Simulation summary

crystal; symmetry; method; remark; result
BaHSI; P63mc; PBEsol; -; "elastic tensor component C33 27.55 GPa; elastic tensor component C44 7.52 GPa; νH 0.351; vL (polycrystal) 2.672 km s⁻¹; transverse acoustic velocity vT in polycrystalline form 1.281 km s⁻¹; Debye temperature (elastic) 134.6 K"
TiMnCu2S2Se2; Fmm2; PBEsol; not the ground state; formation enthalpy -0.59 eV/atom